Compound & System & Method & Remark & Result \\
\hline
F_i in a-Ga-Zn-O (Ga:Zn = 1:2) & charge state -1, fluoride ion, F–Zn bond lengths 2.04, 2.07 and 2.23 Å & DFT-r2SCAN & a learned potential made the glass & highest harmonic vibrational frequency of the defect atoms (host fixed) 324 cm^-1; Bader charge of that F -0.79 e \\
low-density a-InGaZnO4 (5.24 g/cm³) with interstitial F & fluoride-type F with bonds of 2.21 Å to Zn and of 2.22 and 2.63 Å to In, defect in the -1 state & DFT-r2SCAN & a learned potential made the glass & highest harmonic vibrational frequency of the defect atoms (host fixed) 290 cm^-1; Bader charge of that F -0.81 e \\
substitutional F on the O site in amorphous In-Ga-O (In:Ga = 1:1) & charge -1, as a fluoride ion, with two electrons trapped near it, with F bonded to Ga at 1.95 Å, In at 2.23 Å, Ga at 2.24 Å & DFT-r2SCAN & a learned potential made the glass; in a larger cell the conduction band may take its electrons & highest harmonic vibrational frequency of the defect atoms (host fixed) 400 cm^-1; Bader charge of that F -0.81 e \\
one added water molecule (whole or as two hydroxyls) in amorphous In-Zn oxide (In:Zn = 1:5) & charge 0, as two hydroxyls, with O bonded to Zn at 1.98 Å, Zn at 2.01 Å, In at 2.25 Å, and O bonded to Zn at 1.98 Å, In at 2.24 Å & DFT-r2SCAN & a learned potential made the glass & highest harmonic vibrational frequency of the defect atoms (host fixed) 2868 cm^-1; Bader charge averaged over those O atoms -1.30 e \\
N_O defect in a-In-Ga-Zn-O with a cation ratio of In:Ga:Zn = 3:2:1 & charge -1, as a nitride ion, with N bonded to In at 2.12 Å, In at 2.16 Å, In at 2.25 Å, In at 2.25 Å & DFT-r2SCAN & a learned potential made the glass & highest harmonic vibrational frequency of the defect atoms (host fixed) 578 cm^-1; Bader charge of that N -1.50 e \\
substitutional F on the O site in amorphous In-Zn-O (In:Zn = 1:2) & fluoride-type F with bonds of 2.08 Å to Zn and of 2.22 and 2.46 Å to In, defect in the +1 state & DFT-r2SCAN & a learned potential made the glass & highest harmonic vibrational frequency of the defect atoms (host fixed) 348 cm^-1; Bader charge of that F -0.81 e \\
F_i in a-Ga-Zn-O (Ga:Zn = 1:5) & charge state -1, fluoride ion, F–Zn bond lengths 2.00, 2.14 and 2.37 Å & DFT-r2SCAN & a learned potential made the glass & highest harmonic vibrational frequency of the defect atoms (host fixed) 377 cm^-1; Bader charge of that F -0.81 e \\
substitutional F on the O site in amorphous In-Ga-O (In:Ga = 3:1) & charge -1, as a fluoride ion, with two electrons trapped near it, with F bonded to In at 2.24 Å, In at 2.26 Å, In at 2.31 Å & DFT-r2SCAN & a learned potential made the glass; in a larger cell the conduction band may take its electrons & highest harmonic vibrational frequency of the defect atoms (host fixed) 326 cm^-1; Bader charge of that F -0.80 e \\
F_O defect in a-In-Ga-Zn-O with a cation ratio of In:Ga:Zn = 4:2:3 & charge -1, as a fluoride ion, with two electrons trapped near it, with F bonded to Zn at 2.00 Å, Zn at 2.02 Å, Zn at 2.13 Å & DFT-r2SCAN & a learned potential made the glass; in a larger cell the conduction band may take its electrons & highest harmonic vibrational frequency of the defect atoms (host fixed) 383 cm^-1; Bader charge of that F -0.80 e \\
interstitial chlorine in amorphous indium gallium zinc oxide (In:Ga:Zn = 1:2:1) & charge -1, as a chloride ion, with Cl bonded to Zn at 2.31 Å, In at 2.96 Å, In at 2.99 Å & DFT-r2SCAN & a learned potential made the glass & highest harmonic vibrational frequency of the defect atoms (host fixed) 245 cm^-1; Bader charge of that Cl -0.70 e \\
interstitial chlorine in amorphous indium gallium zinc oxide (In:Ga:Zn = 1:3:2) & charge -1, as a chloride ion, with Cl bonded to Zn at 2.37 Å, Ga at 2.60 Å, In at 2.89 Å & DFT-r2SCAN & a learned potential made the glass & highest harmonic vibrational frequency of the defect atoms (host fixed) 252 cm^-1; Bader charge of that Cl -0.69 e \\
interstitial F in amorphous In-Ga-Zn oxide (In:Ga:Zn = 1:4:1) & charge -1, as a fluoride ion, with F bonded to Ga at 1.91 Å, Ga at 2.09 Å & DFT-r2SCAN & a learned potential made the glass & highest harmonic vibrational frequency of the defect atoms (host fixed) 429 cm^-1; Bader charge of that F -0.80 e \\
F_O defect in a-In-Ga-Zn-O with a cation ratio of In:Ga:Zn = 10:1:1 & defect charge +1, fluoride anion with Ga–F and In–F bonds of 1.92 and 2.35 Å, respectively & DFT-r2SCAN & a learned potential made the glass & highest harmonic vibrational frequency of the defect atoms (host fixed) 378 cm^-1; Bader charge of that F -0.81 e \\
interstitial chlorine in amorphous indium gallium zinc oxide (In:Ga:Zn = 1:3:6) & charge -1, as a chloride ion, with Cl bonded to Zn at 2.43 Å, Ga at 2.51 Å, Zn at 2.79 Å & DFT-r2SCAN & a learned potential made the glass & highest harmonic vibrational frequency of the defect atoms (host fixed) 246 cm^-1; Bader charge of that Cl -0.70 e \\
interstitial Cl in amorphous In-Zn oxide (In:Zn = 1:1) & charge -1, as a chloride ion, with Cl bonded to Zn at 2.33 Å, Zn at 2.48 Å, Zn at 2.48 Å, In at 2.90 Å & DFT-r2SCAN & a learned potential made the glass & highest harmonic vibrational frequency of the defect atoms (host fixed) 271 cm^-1; Bader charge of that Cl -0.67 e \\
Cl on O's site in amorphous In-Ga-Zn oxide (In:Ga:Zn = 5:1:3) & charge +1, as a chloride ion, with Cl bonded to Zn at 2.26 Å, Ga at 2.31 Å, In at 2.75 Å & DFT-r2SCAN & a learned potential made the glass & highest harmonic vibrational frequency of the defect atoms (host fixed) 336 cm^-1; Bader charge of that Cl -0.66 e \\